Calculated properties

| Crystal | Space group | System | Functional | Result |
|---|---|---|---|---|
| Nb₁₀C₇ | C2/m, monoclinic | (110) facet, 9.7 Å film | DFT-PBEsol | average nearest-neighbor distance ⟨dNN⟩ 2.087 angstrom; separation of the film's two opposite outermost atomic planes 8.990 angstrom; minimum atomic pair distance r_min 1.988 angstrom |
| AlCr₂C | R3m, rhombohedral | (112̄0) facet, 7.0 Å film | DFT-PBEsol | average nearest-neighbor distance ⟨dNN⟩ 2.064 angstrom; separation of the film's two opposite outermost atomic planes 5.705 angstrom; minimum atomic pair distance r_min 1.871 angstrom |
| GaAuTe₂ | Ibam, orthorhombic | 2D sheet, 2 layers | r2SCAN+D3(BJ) | average nearest-neighbor distance ⟨dNN⟩ 2.605 angstrom; thickness between the outermost atoms 7.890 angstrom; average interlayer distance d 4.891 angstrom |
| RuNbTa₂ | Fm3̄m, cubic | (110) facet, 6.8 Å film | DFT (r2SCAN) | average nearest-neighbor distance ⟨dNN⟩ 2.709 angstrom; separation of the film's two opposite outermost atomic planes 4.742 angstrom; minimum atomic pair distance r_min 2.650 angstrom |
| SnHf₈ | I4/mmm, tetragonal | (100) facet, 4.7 Å film | DFT-PBEsol | average nearest-neighbor distance ⟨dNN⟩ 2.934 angstrom; separation of the film's two opposite outermost atomic planes 2.934 angstrom; minimum atomic pair distance r_min 2.869 angstrom |
| BiBa₂ | I4/mmm, tetragonal | (100) facet, 7.8 Å film | DFT (r2SCAN) | average nearest-neighbor distance ⟨dNN⟩ 3.586 angstrom; separation of the film's two opposite outermost atomic planes 6.802 angstrom; minimum atomic pair distance r_min 3.398 angstrom |
| Hf₃Sc₂YN₆ | C2/m, monoclinic | (010) facet, 9.6 Å film | DFT (r2SCAN) | average nearest-neighbor distance ⟨dNN⟩ 2.172 angstrom; separation of the film's two opposite outermost atomic planes 7.946 angstrom; minimum atomic pair distance r_min 2.102 angstrom |
| InCo₂Nb₂ | P4/mbm, tetragonal | (101) facet, 7.0 Å film | DFT (r2SCAN) | average nearest-neighbor distance ⟨dNN⟩ 2.444 angstrom; separation of the film's two opposite outermost atomic planes 6.001 angstrom; minimum atomic pair distance r_min 2.311 angstrom |
| K₂TeBr₄I₂ | C2/m, monoclinic | (001) facet, 19.3 Å film | hybrid DFT (HSE06) | average nearest-neighbor distance ⟨dNN⟩ 2.914 angstrom; separation of the film's two opposite outermost atomic planes 17.73 angstrom; minimum atomic pair distance r_min 2.707 angstrom |
| Al₅NiRh₂Ru₂ | - | (110) thin film, about 8 Å thick, with Cu for the outermost Ru | DFT-PBEsol | average nearest-neighbor distance ⟨dNN⟩ 2.509 angstrom; thickness between the outermost atoms 6.429 angstrom; nearest-neighbour separation between a substitutional atom and the host film 2.513 angstrom |
| PtNi | I4₁/amd, tetragonal | (001) facet, 3.8 Å film | DFT-PBEsol | average nearest-neighbor distance ⟨dNN⟩ 2.509 angstrom; separation of the film's two opposite outermost atomic planes 1.864 angstrom; minimum atomic pair distance r_min 2.472 angstrom |
| CdLi₂Sb | - | (110) thin film, about 7 Å thick, with Zn for the outermost Cd | DFT-PBEsol | average nearest-neighbor distance ⟨dNN⟩ 2.820 angstrom; thickness between the outermost atoms 4.821 angstrom; nearest-neighbour separation between a substitutional atom and the host film 2.723 angstrom |
| Ga₂MoNb₂ | P4/mbm, tetragonal | (101) facet, 6.2 Å film | DFT (r2SCAN) | average nearest-neighbor distance ⟨dNN⟩ 2.572 angstrom; separation of the film's two opposite outermost atomic planes 5.229 angstrom; minimum atomic pair distance r_min 2.508 angstrom |
| HgSrO₂ | R3̄m, rhombohedral | (112̄0) facet, 11.5 Å film | DFT (r2SCAN) | average nearest-neighbor distance ⟨dNN⟩ 2.097 angstrom; separation of the film's two opposite outermost atomic planes 9.347 angstrom; minimum atomic pair distance r_min 1.970 angstrom |
| GaAgSc₂ | P4/mmm, tetragonal | (110) facet, 9.3 Å film | DFT (r2SCAN) | average nearest-neighbor distance ⟨dNN⟩ 2.847 angstrom; separation of the film's two opposite outermost atomic planes 7.411 angstrom; minimum atomic pair distance r_min 2.780 angstrom |
| Sn₃S₄Se₂ | C2/m, monoclinic | 2D sheet, 2 layers | r2SCAN+D3(BJ) | average nearest-neighbor distance ⟨dNN⟩ 2.596 angstrom; thickness between the outermost atoms 9.312 angstrom; average interlayer distance d 6.097 angstrom |
| EuCrO4 | I41/amd | (100) surface, 10.9 Å film | DFT-PBEsol | average nearest-neighbor distance ⟨dNN⟩ 1.776 angstrom; separation of the film's two opposite outermost atomic planes 9.864 angstrom; minimum atomic pair distance r_min 1.624 angstrom |
| GaGe₂Bi | I4̄2d, tetragonal | (110) facet, 6.4 Å film | DFT (r2SCAN) | average nearest-neighbor distance ⟨dNN⟩ 2.542 angstrom; separation of the film's two opposite outermost atomic planes 5.108 angstrom; minimum atomic pair distance r_min 2.460 angstrom |
| WTa₈ | I4/mmm, tetragonal | (100) facet, 9.8 Å film | DFT (r2SCAN) | average nearest-neighbor distance ⟨dNN⟩ 2.748 angstrom; separation of the film's two opposite outermost atomic planes 7.919 angstrom; minimum atomic pair distance r_min 2.688 angstrom |
| Mn2Ge | P63/mmc | (10-10) surface, 3.6 Å film | DFT-PBEsol | average nearest-neighbor distance ⟨dNN⟩ 2.460 angstrom; separation of the film's two opposite outermost atomic planes 2.476 angstrom; minimum atomic pair distance r_min 2.446 angstrom |
| Sc₂Sr₂BaO₆ | I4/mmm, tetragonal | (101) facet, 4.0 Å film | hybrid DFT (HSE06) | average nearest-neighbor distance ⟨dNN⟩ 2.128 angstrom; separation of the film's two opposite outermost atomic planes 3.567 angstrom; minimum atomic pair distance r_min 1.949 angstrom |
| MnP-type VS | - | (010) facet, 4.7 Å film | DFT (r2SCAN) | average nearest-neighbor distance ⟨dNN⟩ 2.257 angstrom; separation of the film's two opposite outermost atomic planes 3.630 angstrom; minimum atomic pair distance r_min 2.199 angstrom |
| Mo₂SiGe₃ | Cm, monoclinic | (010) facet, 8.2 Å film | DFT (r2SCAN) | average nearest-neighbor distance ⟨dNN⟩ 2.590 angstrom; separation of the film's two opposite outermost atomic planes 6.705 angstrom; minimum atomic pair distance r_min 2.496 angstrom |
| Fr2KYBr6 | Fm-3m | (110) surface, 12.4 Å film | hybrid DFT (HSE06) | average nearest-neighbor distance ⟨dNN⟩ 3.041 angstrom; separation of the film's two opposite outermost atomic planes 11.89 angstrom; minimum atomic pair distance r_min 2.710 angstrom |